Compound & Case & Method & Remark & Result \\
\hline
gas-phase reaction GeMe3(SiH3) → GeMe3 + SiH3 & - & a collision-limit estimate on PBE0-D3(BJ) & not checked against measurements & log10 of an upper bound on the high-pressure rate constant in s⁻¹ (200 °C) -14.7; log10 of an upper bound on the high-pressure rate constant in s⁻¹ (300 °C) -8.9; log10 of an upper bound on the high-pressure rate constant in s⁻¹ (400 °C) -4.9 \\
InGaZnO4 in the amorphous state & Zn atom (bonded to 4 O; 3.14 Å from the defect) at interstitial H (charge -1; as a hydroxyl; nearest metals Ga at 2.4 Å, In at 2.5 Å, In at 2.7 Å, In at 2.9 Å and In at 3.1 Å) & r²SCAN & such values missed their lab check; a learned potential made the glass; metals trap two of the electrons, and in HSE06 such forms are almost never as stable as charge +1; includes a lasting rearrangement of the glass & quadrupole coupling C_Q of ⁶⁷Zn 30.0 MHz; field-gradient asymmetry η 0.67 \\
amorphous Ta2O5 surface carrying 4.7 × 10¹⁴ OH/cm² & band of the bend of OH bonded to Ta (mixed with the Ta-O stretch of OH bonded to Ta; the 3rd highest in wavenumber of 3 such; one mode per cell), 1.3 nm² supercell & r2SCAN+rVV10 & not checked against measurements; one small patch, and a learned potential made the glass; less sure, as it couples to atoms that were held & infrared intensity (per cell, field normal to the surface) 24 km/mol \\
Ga/Sb co-substituted rutile TiO2 (4 Ga and 4 Sb per 8 f.u., each replacing one Ti) & minimum-energy configuration among those sampled, fully optimized, P-421m symmetry, axes as in undistorted rutile, ordered a ≤ b & PBEsol & not checked against measurements & lattice constant a 4.623 Å; lattice constant b 4.623 Å; lattice constant c 3.061 Å; volume per formula unit 32.72 Å³ \\
aqueous acid attack by H3O⁺ on cluster-modeled SiCN (Si(CH3)2(NH2)-NHSiH3) with hydrolytic Si-N bond rupture & 3 additional explicit water molecules, 1 M etchant, associative mechanism & ωB97M-V/C-PCM//B3LYP-D4 & this method missed its lab check; ωB97M-V's Si-N barriers are far below those from measured etch rates & Gibbs energy barrier at 25 °C (largest rise from the reactants or any minimum reached first) 54.4 kJ/mol; log10 of the Eyring rate per bond in s⁻¹ (25 °C, 1 mol/L of etchant) 3.3 \\
gas-phase reaction Si(OCH3)3(CH2CH2CH3) + Si(OH)3(Si(OH)3) → Si(OCH3)2(Si(OH)3)(CH2CH2CH3) + Si(OH)3(OCH3) & second reactant: a molecular model of an oxygen vacancy, which is an Si-Si bond; surface modeled: silica & ωB97X-D3(BJ) & - & reaction entropy at 298 K and 1 bar 1.0 J/(mol K); zero-point contribution to the reaction enthalpy 0.4 kJ/mol \\
nitrogen incorporated in place of oxygen in an amorphous Ga-Zn-O network (Ga-to-Zn ratio of 1 to 2) & where the host O had one 1.89 Å bond to Ga and three bonds to Zn of 1.96, 2.01 and 2.02 Å & r²SCAN & a learned potential made the glass; not checked against measurements, and a related check on crystals missed; one site in one model & transition level above valence band (+1/-1) 0.95 eV \\
rearranged OH-terminated amorphous Al2O3 with 5.4 OH/nm² replaced by Br & surface unit cell of 1.11 nm² & RPBE//r2SCAN+rVV10 & a rebuilt layer, which a real surface needn't reach; one patch of a glass that a learned potential made & shift of the vacuum level from the unmodified surface (against the potential deep in the slab) 2.66 eV \\
the gas-phase addition RuO4 + H2 → RuH(O)3(OH) & - & transition-state theory with Eckart tunneling on r2SCAN-D4//ωB97X-D3(BJ) & not checked against measurements; may be far slower at low pressure & log10 of the rate constant in cm³ molecule⁻¹ s⁻¹ (100 °C, high-pressure limit) -40.5; log10 of the rate constant in cm³ molecule⁻¹ s⁻¹ (200 °C, high-pressure limit) -35.3; log10 of the rate constant in cm³ molecule⁻¹ s⁻¹ (300 °C, high-pressure limit) -31.4; log10 of the rate constant in cm³ molecule⁻¹ s⁻¹ (400 °C, high-pressure limit) -28.5 \\
a shorted capacitor of polar (Pca21) Hf0.5Zr0.5O2 (001) between Ti-ended TiN(111) electrodes & 8 cation planes thick, ordered alloy, rock-salt TiN strained to fit the film, abrupt single-domain model, polarization counted from cubic fluorite, polarized from bottom to top, with one O vacancy between cation planes 6 and 7 from the bottom, on a site that is fourfold in the bulk, one per 79 Å², neutral cell & LDA on r2SCAN+rVV10 geometries & not checked against measurements; the film became distorted at an interface & vacancy formation energy (relative to O2 at 0 K, uncorrected) 6.34 eV \\
monoclinic β-Ga2O3 (C2/m) with 8.33% of the Ga atoms replaced by Zr (3.2×10²¹ cm⁻³) & uncharged dopants in a regular array, each next to 6 oxygen atoms, r2SCAN lattice as before doping, SOC ignored & r²SCAN & the same calculation in HSE06 missed its lab check; the mass is rough, as the band is strongly mixed & optical effective mass of the electrons 0.747 m_e; unscreened plasma energy 2.42 eV \\
gaseous Ni(CO)4 & name: tetracarbonylnickel & B2GP-PLYP-D3(BJ)//ωB97X-D3(BJ) & not checked against measurements; the double hybrid and the other functionals disagree & vertical ionization energy 10.58 eV \\